PET-OMat-S (machine-learned potential) gives hexagonal Zn6Ti2Sc (P6/mmm, hexagonal) an E_f of -0.24 eV/atom.
r2SCAN+D3(BJ) gives tetragonal mercury gallium selenide (HgGa2Se4) (P-42m, tetragonal) an E_f of -0.58 eV/atom.
MACE-MPA-0+D3(BJ) (machine-learned potential) predicts that rhombohedral TaS2H (R3m, rhombohedral) has an E_f of -1.00 eV/atom.
r2SCAN predicts that monoclinic YCs2SbTe4 (P2/m, monoclinic) has an E_f of -1.14 eV/atom.
Experimentally, TiNi (phase not stated) has a formation enthalpy of -0.35135 eV/atom (298 K). SevenNet-0 (machine-learned potential) gives B19 nitinol an E_f of -0.43 eV/atom.
PBEsol gives monoclinic indium oxyfluoride (InOF) (P2_1/c, monoclinic) an E_f of -2.01 eV/atom.
PET-OMAD-S (machine-learned potential) predicts that trigonal WHfSi2C4 (P3m1, trigonal) has an E_f of 0.08 eV/atom.
HSE06 gives tetragonal Mg5OSe4 (I-4m2, tetragonal) an E_f of -1.58 eV/atom.
AM05 predicts that orthorhombic Ta2TiGe2Si4 (C222, orthorhombic) (remark: doubtful: it includes the strain energy of another functional's geometry) has an E_f of -0.57 eV/atom.
r2SCAN gives trigonal Zn2Ag2SrBa (P-3m1, trigonal) an E_f of -0.26 eV/atom.
PBEsol gives HfZrAu8 (P4/m) an E_f of -0.46 eV/atom.
PBEsol predicts that LaYCN2O2 (P3m1) has an E_f of -2.18 eV/atom.
optB88-vdW predicts that monoclinic VCdMgO4 (Cm, monoclinic) (remark: doubtful: it includes the strain energy of another functional's geometry) has an E_f of -2.24 eV/atom.
HSE06 gives Ca8SnGeP2 (I4/mmm) an E_f of -0.80 eV/atom.
LDA gives triclinic H2InI2Br3 (P1, triclinic) (remark: doubtful: it includes the strain energy of another functional's geometry) an E_f of -0.66 eV/atom.
PBEsol gives orthorhombic Sn2Al2Se3S (Fmm2, orthorhombic) an E_f of -0.62 eV/atom.
r2SCAN+SOC gives cubic GaPtMo6 (Pm-3, cubic) an E_f of -0.16 eV/atom.
PET-OMAD-S (machine-learned potential) gives MgCu2Se2 (R-3m) an E_f of -0.51 eV/atom.
LDA predicts that hexagonal Zn3V (P6_3/mmc, hexagonal) (remark: doubtful: it includes the strain energy of another functional's geometry) has an E_f of 0.03 eV/atom.
PBEsol gives monoclinic GaK2BC2 (C2/m, monoclinic) an E_f of 0.42 eV/atom.
LDA gives hexagonal Zn2MgS3 (P6_3mc, hexagonal) an E_f of -1.09 eV/atom.
HSE06 predicts that SrPdRhGe2 (I-4m2) has an E_f of -0.81 eV/atom.
PBEsol gives MoTaV2Ge2 (P4mm) an E_f of -0.30 eV/atom.
MACE-MPA-0 (machine-learned potential) gives Ti4NbC4 (I4/m) an E_f of -0.80 eV/atom.